Calculated properties

Formula; Case; Method; Remark; Result
dissociation step *CH3CHCH2N(CH3)CH3 → *CH3CHCH2 + *N(CH3)2 on the Al-terminated (001) facet of theta-phase CuAl2; -; RPBE//rev-vdW-DF2; not checked against measurements; reaction energy with each species adsorbed separately -0.40 eV
aqueous cleavage of the In-O bond of In(OH)2(H2O)-OZn(OH)(H2O)2 (a cluster model of an oxide of In, Ga, Zn or Sn, such as IGZO or ITO) by HF2⁻; 3 further explicit waters, etchant at 1 mol/L, a path on which the metal first binds the new group; ωB97M-V/SMD//B3LYP-D4; "this method missed its lab check; includes the metal's uptake of water; the metal may hold too few waters; forms with a further bridge, which can be much lower, were left out"; "ΔE_elec of the reactant complex vs. separated reactants -105.3 kJ/mol; electronic energy of the In–F bond-forming first transition state with respect to the separated reactants -78.1 kJ/mol; ΔE_el(INT1, bond intact, new non-aqua ligand on the metal) vs. separated reactants -123.6 kJ/mol; ΔE‡_elec (separated reactants → TS2, In–F bond formation) -95.8 kJ/mol; ΔE_elec (separated reactants → Int2, bond intact, new metal-bound group other than H2O) -126.1 kJ/mol; electronic energy change from the separate reactants to transition state 3 (2 hydrogen transfers) -80.8 kJ/mol"
H-transfer step from adsorbed CH2CHCHCH2O to the Ru(0001) surface, CH2CHCHCH2O* → CH2CHCHCHO* + H*; -; rev-vdW-DF2; not checked against measurements; reaction energy with each species adsorbed separately -0.45 eV
third intermediate in the aqueous oxidation of the Ge-Si bond of Ge(SiH3)(OH)2-SiH3 (a cluster model of SiGe) by HO2⁻; "3 further explicit waters, etchant at 1 mol/L, multistep oxidation; at this point: with the bond broken and nothing in its place"; ωB97M-V/SMD//B3LYP-D4; -; "IAO charge on the central Ge atom 0.36 e; leaving-silicon IAO charge 1.01 e"